compound & space group & case & functional & remark & result \\
\hline
HfZrO4 (hafnium zirconate) & Pc & N–W complex (N_O–W_Hf), polar orthorhombic phase, Hf and Zr in alternate (001) planes, charge -1, spin 1, on the O site with 2 Hf and 2 Zr at a mean 2.19 Å, about C1 symmetry, nucleus: Zr with 7 O at 2.04 to 2.25 Å, 3.44 Å from the atom with the most spin & r²SCAN on HSE06 geometries & not checked against measurements & ⁹¹Zr quadrupole coupling constant CQ 18.4 MHz \\
monoclinic zirconium(IV) oxide & - & F–Y complex (F_O–Y_Zr), charge +1, spin 1/2, on the O site with 3 Zr at a mean 2.09 Å, about C1 symmetry, nucleus: Zr with 7 O at 2.05 to 2.28 Å, 2.18 Å from the atom with the most spin & PBEsol on HSE06 geometries & - & ⁹¹Zr quadrupole coupling constant CQ 15.8 MHz; atomic spin population (Voronoi partitioning) -0.011 electrons \\